Simulation summary

a mean-field microkinetic model on RPBE//rev-vdW-DF2 (worse than guessing on published processes) gives thermal ALD of NiAl on Al/Ni-terminated NiAl(110) from Ni(tmeda)Cl2, then Al(CH3CH(CH2)CH3)3 (doses: 10 Pa for 2 s then 100 Pa for 10 s, with 5 s purges, tmeda: tetramethylethylenediamine) (remark: this model missed its lab check; the model has no sink for the precursor's carbon, so any that stays limits growth; the precursor may be bound too weakly, as this method favours another spin; no growth of NiAl; that may be false, as this functional puts deposition too far uphill) a net Al deposition per ALD cycle at 100 °C of 0.00 atoms/nm², a net Ni deposition per ALD cycle at 100 °C of 0.00 atoms/nm², a net Al deposition per ALD cycle at 200 °C of 0.00 atoms/nm² and a net Ni deposition per ALD cycle at 200 °C of 0.00 atoms/nm².